Ge(001)-(2×1) with all other surface sites capped by Cl, reaction F* + H* → HF(g) (recombinative desorption) at the two atoms of one dimer (Ge-F and Ge-H), 2.56 nm² cell by HSE06-D3(BJ)//r²SCAN+rVV10 (remark: not checked against measurements) -> reaction energy (to the separated products) 1.44 eV, reaction energy (to the adsorbed products, before desorption) 0.92 eV, desorption energy of the gaseous product 0.52 eV
cubic O3Y2 [Ia-3], substitutional Bi impurity at the Y site, on the Y site with 6 O neighbours at a mean 2.28 Å, net spin 1 μB at charge -1 and 0 μB at charge -2, in a metastable form at charge -1 by DFT-r2SCAN (remark: one charge is never the lowest (negative U); such energies were too low in their lab check) -> vertical photoionization energy (electron release from charge -2) 2.00 eV
lone Pt ad-atom on Pd(100) by DFT-PBEsol (remark: the same calculation in r2SCAN+rVV10 missed its lab check on metal adatoms) -> adsorption energy from the free atom (negative if bound) -5.353 eV
non-crystalline In–Ga–Zn oxide with [In]:[Ga]:[Zn] = 1:4:1, Ga atom (neighbours O at 1.81, 1.85 and 1.87 Å; H at 1.63 Å; nearest metal Ga at 3.00 Å; 1.63 Å from the defect) at an O vacancy holding two H (charge +2; as one H on metal and a hydroxyl; the missing O was bonded to 3 Ga and 1 Zn; nearest metals Ga at 1.8 Å, Ga at 2.0 Å, Ga at 2.4 Å, Zn at 2.7 Å and Ga at 3.5 Å) by r²SCAN ΔSCF (remark: not checked against measurements; a learned potential made the glass; without the cell's charged background, about 0.2 eV higher per unit of positive charge) -> core-level Ga 2p binding-energy shift (relative to its element's mean in the defect-free film) 0.00 eV
AuAl2 [Fm-3m], B trapped at a vacancy of Au, B next to 8 Al, including the vacancy's formation, B taken from B2H6 with release of H2, removed Au referred to the pure element by RPBE on rescaled r²SCAN geometries (remark: not checked against measurements) -> solution energy (without zero-point energy) 2.22 eV, solution energy (with zero-point energy from r2SCAN) 1.85 eV
tetragonal (P42/nmc) ZrO2 with Y on 3.12% of the cation sites and Cl on 1.56% of the anion sites, stress-free, one quasi-random Zr31YO63Cl cell by DFT-r2SCAN (remark: not checked against measurements) -> shortest edge of the pseudocubic cell 5.133 Å, middle edge of the pseudocubic cell 5.143 Å, longest edge of the pseudocubic cell 5.291 Å
reconstructed F-terminated a-Al2O3 surface, one impact of a neutral 35 eV Ar atom, incident along the normal, aimed at a point 0.1 Å from the highest atom, which is F, on a line that passes 0.07 Å from F 1.3 Å above the top and 0.98 Å from Al at the top, slab at 0 K by DFT-r2SCAN (remark: not checked against measurements; one trajectory, not a mean; a learned potential made the glass) -> lasting energy change (of the relaxed slab and whatever left it, at rest, over the untouched slab and the free projectile) 1.62 eV
Ta3N5 [Cmcm], Be on Ta's site, on the 8f site with 6 N neighbours at a mean 2.09 Å by r²SCAN with HSE06 band edges (remark: a charge may not be stable; such peaks were too low in GaN) -> emission peak if radiative (hole capture at charge 0) 0.78 eV
near-interface H_i at the GaN(0001)/Al2SiO5 interface, 2.8 Å into the amorphous Al2SiO5 from interface 2, the N face, (000-1), of GaN against Al2SiO5, bonded to 1 O at charge +1, bonded to 1 Al at charge -1 by DFT-HSE06 (remark: one site in one model) -> net spin moment (charge state 0) 1 μB, intrinsic atomic orbital (IAO) charge of the H atom (charge state 0) 0.04 e, largest Hirshfeld spin of one atom, on H (charge state 0) 0.76 μB
Cl_O in amorphous In-Ga oxide (In:Ga = 1:5), Fermi level at the conduction band minimum, against ½Cl2 and ½O2 by DFT-HSE06 (remark: a learned potential made the glass; not checked against measurements) -> standard deviation over sites of the formation energy (charge +1) 0.54 eV
InGaZnO4 (amorphous, low density, 4.75 g/cm³), O atom (bonded to 2 Ga and 1 Zn; to 2 Ga and 2 Zn without the defect; 3.39 Å from the defect) at two interstitial H from a split H2 (charge 0; as one H on metal and a hydroxyl; the metals nearest to either H are Zn at 1.6 Å, Ga at 2.5 Å, Zn at 2.5 Å, Ga at 3.2 Å and In at 3.7 Å) by DFT-r2SCAN (remark: such values missed their lab check; a learned potential made the glass) -> quadrupole coupling C_Q of ¹⁷O 4.25 MHz, field-gradient asymmetry η 0.67
MoP [P-6m2], Ge diffusing interstitially by RPBE on r²SCAN geometries (remark: not checked against measurements) -> migration barrier (within the (001) plane) 1.50 eV, migration barrier (in all three dimensions) 1.53 eV, solution energy at the highest saddle (against bulk Ge) 7.11 eV, energy of the true interstitial above the lowest form, where it takes a host atom's site 1.06 eV, migration barrier as a true interstitial, never resting on a host atom's site 0.47 eV